Calculated properties

compound	space group	method	result
SrCa4InAl5	P-6m2	DFT (r2SCAN)	nearest neighbours (Al–Al) 2.69 Å; nearest neighbours (Sr–Al) 3.16 Å; nearest neighbours (Sr–In) 3.25 Å; nearest neighbours (Ca–Al) 3.27 Å
triclinic Li3Sc2VO6	P-1	r2SCAN+U	formation energy -3.00 eV per atom
tetragonal HfPt9In2	P4/mmm	DFT (r2SCAN)	interband ε2 (3 eV) 16; interband ε2 (5 eV) 8.4
Cu2SiTe3	Fdd2	r2SCAN+rVV10	distance to the next valence band 0.01 eV
Na3Y3ThTe8	R-3m	r2SCAN+rVV10	field gradient Vzz (Na) -0.037 ×10²¹ V/m²; field gradient's asymmetry (Na) 0.47; quadrupole coupling size (Na) 0.093 MHz; highest NQR line (Na) 0.048 MHz; field gradient Vzz (Y) -0.35 ×10²¹ V/m²; field gradient's asymmetry (Y) 0.75
tetragonal Au5Ga4	I4/m	DFT (r2SCAN)	states at Fermi level with spin-orbit coupling 0.34 per eV per atom
trigonal Ba4FeRh2O9	P321	r2SCAN+U shifted to the HSE06 gap	refractive index at 589 nm (across c) 2.20; refractive index at 589 nm (along c) 3.07
Ba2CuZrTe5	Cmc21	r2SCAN+rVV10	mean Bader basin volume (Ba) 27.4 Å³; mean Bader basin volume (Cu) 16.1 Å³; mean Bader basin volume (Zr) 15.5 Å³; mean Bader basin volume (Te) 41.6 Å³
orthorhombic Na3Sr	Immm	DFT (r2SCAN)	shear modulus 4.5 GPa; Young's modulus 11.6 GPa; Poisson ratio 0.28; density 1.50 g/cm³; hydrostatic bulk modulus 8.9 GPa; universal anisotropy index 1.3
monoclinic CsRbGeO2Se	C2/m	r2SCAN+rVV10	calculated least direct gap 3.16 eV
tetragonal MgZn2MnS4	I-42m	DFT (r2SCAN)	energy above hull 30 meV/atom; cohesive energy 3.62 eV/atom; density 3.36 g/cm³
orthorhombic CeCmZr2O7	Imma	hybrid DFT (HSE06)	sizes of the largest moments within atomic spheres (Cm) 6.40 μB; sizes of the largest moments within atomic spheres (Ce) 0.93 μB